Calculated properties

| Crystal | Space group | System | Theory | Remark | Result |
|---|---|---|---|---|---|
| MnAlSi(010) slab | Pnma | 7.6 Å slab | DFT-PBEsol | - | mean distance to the nearest neighbour 2.453 Å; distance between the film's outermost nuclei 6.249 Å; shortest distance between two atoms 2.428 Å |
| MnAsS4 | - | 2D sheet | PBEsol+DMFT | - | largest lasting moment of a d shell in the paramagnet 2.434 μB; largest instantaneous moment of a d shell 2.820 μB |
| Ti2Sn | P63/mmc | Er substituting for Sn, 25% Er | DFT-PBEsol | doubtful: the average over energy may be far from the value at the Fermi level itself, and can even change the other way | density of states within about 0.4 eV of the Fermi level 1.437 states/eV per atom |
| Y2Ni2Sn | - | (100) thin film, roughly 7 angstroms thick, using the ordered phase's crystallographic axes | DFT-PBEsol | - | work function 3.2 eV |